HfNbMn4 in P63mc, (10-12) surface
functional: DFT-r2SCAN
surface energy per unit area: 2.4 J/m^2

monoclinic Mg2 Sc2 Te5 in C2/m, #12
functional: r2SCAN+rVV10
calculated min. direct gap: 1.18 eV

rhombohedral Ga1 In1 Sb4 in R3m, #160
functional: r2SCAN+rVV10
average volume per atom: 31 Å^3/atom

trigonal Ge1 O6 Tc2 in P-31m, #162, (11-22)-oriented surface
functional: DFT-r2SCAN
surface energy per unit area: 1.4 J/m^2

CoNiIr2 in I-4m2
functional: DFT-r2SCAN
mass per unit volume: 16.64 g cm⁻³
decomposition energy (negative if stable): 35 meV per atom
cohesive energy Ec: 5.89 eV atom⁻¹
electronic density of states at the Fermi level N(EF): 0.73 per eV per atom

orthorhombic F1 O1 Pb1 Tl1 in Pbcm, #57
functional: r2SCAN+rVV10
mass per unit volume: 9.34 g cm⁻³
cohesive energy Ec: 3.87 eV atom⁻¹

NaFeBr4 in P212121
functional: a study of an altermagnet's splitting in HSE06 (with r2SCAN+U+rVV10's k-mesh correction)
remark: from a coarse k-mesh
HSE06-calculated average altermagnetic (AM) splitting of opposite-spin bands: 0.009 eV

triclinic Al1 Ba2 N3 Ni1 in P-1, #2
functional: DFT-r2SCAN
E_f: -0.7 eV atom⁻¹

triclinic B2 Co1 Cu1 O5 in P-1, #2
functional: PET-OMat, harmonic, on a structure that the potential relaxed and DFT didn't
lowest zone-center optical phonon frequency (MLIP, imaginary shown as negative): 51 cm⁻¹
highest zone-centre mode wavenumber from an ML force field neglecting LO/TO splitting: 1392 cm⁻¹
lowest cell-doubling zone-boundary phonon frequency (MLIP, imaginary modes shown as negative): 23 cm⁻¹
imaginary soft-mode frequency from an ML potential (most negative value, 0 if none): 0 cm⁻¹
highest phonon frequency from a machine-learned interatomic potential: 1462 cm⁻¹
average phonon frequency from a machine-learning interatomic potential: 504 cm⁻¹

monoclinic Fe1 O6 Sb3 in P21/c, #14
functional: r2SCAN+U+rVV10
E_f: -1.5 eV atom⁻¹

orthorhombic CoBr2 (cobalt(II) bromide) in Pnnm, #58, (210)-oriented surface
functional: r2SCAN+rVV10
surface energy per unit area: 0.3 J/m^2

tetragonal K1 Te2 V2 in I4/mmm, #139
functional: r2SCAN+rVV10
calculated energy gap: 0.0 eV